Relaxed structures from a DFT study of Y on Ge's site in GeO2 (P42/mnm)

They can include metastable forms, forms that only their symmetry keeps from distorting, and reference structures, such as a clean host or a free molecule. Many lattices were held, and may come from another functional. Learned potentials proposed many of the starting structures, and made any amorphous part.

A supercell with the defect (47 Ge, 96 O and 1 Y atoms, net moment 1 μB), relaxed in HSE06:
144
Lattice="0 8.8233 8.6103 8.8233 0 -8.6103 0 8.8233 -8.6103" pbc="T T T"
O 7.445 7.459 -14.333
Ge 8.807 8.84 -14.261
O 7.969 5.265 -12.911
Ge 6.616 6.624 -12.911
O 5.272 7.983 -12.92
O 7.96 9.686 -12.853
O 7.46 7.468 -11.464
Ge 4.414 8.818 -11.486
O 5.758 10.176 -11.473
O 7.471 11.889 -11.473
O 3.557 9.68 -10.06
O 5.266 12.38 -10.063
O 7.966 14.09 -10.06
O 7.955 5.258 -10.041
Ge 6.608 6.62 -10.043
O 5.248 7.962 -10.035
O 7.966 9.681 -10.034
Ge 6.609 11.038 -10.044
O 7.494 3.019 -8.626
Ge 4.408 4.415 -8.592
O 5.753 5.759 -8.611
O 2.979 7.522 -8.609
O 7.463 7.468 -8.614
Y 0.177 8.646 -8.573
Ge 4.398 8.833 -8.61
O 5.755 10.181 -8.612
O 3.121 11.938 -8.608
O 7.466 11.891 -8.612
Ge 8.814 13.249 -8.61
O 5.708 14.525 -8.607
O 5.272 3.551 -7.18
O 3.561 5.263 -7.175
O 7.958 5.26 -7.185
Ge 6.61 6.614 -7.182
O 5.252 7.963 -7.185
O 3.559 9.684 -7.163
O 7.964 9.682 -7.204
Ge 6.61 11.037 -7.18
Ge 2.236 11.081 -7.163
O 5.274 12.372 -7.164
O 7.963 14.088 -7.163
Ge 6.565 15.41 -7.163
Ge 6.647 2.176 -7.143
Ge 2.234 6.589 -7.116
O 7.934 0.889 -7
O 0.955 7.868 -6.838
O 7.465 7.473 -5.763
Ge 8.822 8.824 -5.807
O 5.721 1.38 -5.713
O 3.06 3.062 -5.741
O 7.443 3.102 -5.713
Ge 4.423 4.4 -5.728
Ge 8.813 4.417 -5.739
O 1.405 5.684 -5.693
O 5.761 5.763 -5.741
O 3.139 7.418 -5.693
Ge 4.414 8.818 -5.736
O 1.364 10.202 -5.723
O 5.769 10.169 -5.743
O 3.074 11.895 -5.728
O 7.477 11.877 -5.743
Ge 4.424 13.223 -5.746
O 5.751 14.572 -5.728
O 7.983 9.664 -4.366
Ge 6.61 2.213 -4.291
O 5.266 3.557 -4.295
O 3.568 5.256 -4.294
O 7.977 5.291 -4.302
Ge 2.208 6.615 -4.287
Ge 6.617 6.632 -4.315
O 5.283 7.986 -4.298
O 3.558 9.678 -4.301
Ge 2.199 11.03 -4.3
Ge 6.623 11.024 -4.315
O 0.841 12.374 -4.31
O 5.272 12.374 -4.3
O 3.57 14.076 -4.325
Ge 2.232 15.414 -4.337
O 0.851 7.972 -4.236
O 3.062 3.063 -2.886
Ge 0.002 4.425 -2.87
Ge 4.411 4.413 -2.872
O 1.351 5.764 -2.862
O 5.761 5.761 -2.886
O 3.059 7.472 -2.862
O 7.454 7.496 -2.873
Ge 4.398 8.821 -2.87
O 1.355 10.186 -2.854
O 5.749 10.19 -2.872
O 3.061 11.893 -2.87
O 7.456 11.898 -2.872
Ge 0.005 13.233 -2.876
Ge 4.399 13.248 -2.889
O 1.405 14.517 -2.917
O 5.753 14.585 -2.87
O 3.129 16.242 -2.917
Ge 0 8.823 -2.834
O 7.912 9.734 -1.666
O 0.945 16.701 -1.746
O 3.555 5.268 -1.451
Ge 2.235 15.412 -1.488
Ge 2.257 2.262 -1.439
O 0.864 3.58 -1.448
Ge 2.213 6.61 -1.433
Ge 6.561 6.566 -1.439
O 0.856 7.967 -1.422
O 5.243 7.959 -1.448
O 3.565 9.692 -1.431
Ge 2.204 11.039 -1.432
Ge 6.533 11.113 -1.445
O 0.861 12.399 -1.425
O 5.24 12.406 -1.434
O 3.558 14.089 -1.423
O 1.448 1.508 -0.012
Ge 0.005 4.411 -0.002
Ge 4.412 4.411 -0.001
O 1.355 5.76 -0.004
O 7.315 7.375 -0.012
O 3.063 7.468 -0.004
Ge 0 8.823 -0.011
Ge 4.412 8.818 -0.002
O 1.355 10.184 -0.003
O 5.804 10.153 -0.016
O 3.064 11.894 -0.001
O 1.301 14.667 0.001
O 0.853 3.575 1.442
O 3.56 5.264 1.444
Ge 2.218 6.605 1.426
O 0.857 7.966 1.405
O 5.248 7.97 1.442
O 3.563 9.688 1.425
Ge 2.209 11.036 1.428
O 0.86 12.395 1.425
O 1.35 10.182 2.848
O 1.358 5.752 2.852
O 3.071 7.465 2.852
Ge 4.406 8.833 2.871
Ge 0.005 13.233 2.875
O 0.88 7.943 4.191
O 3.532 9.669 4.309
Ge 2.191 11.029 4.296
O 0.837 12.363 4.313
Ge 0.063 8.761 5.587
O 1.328 10.192 5.738
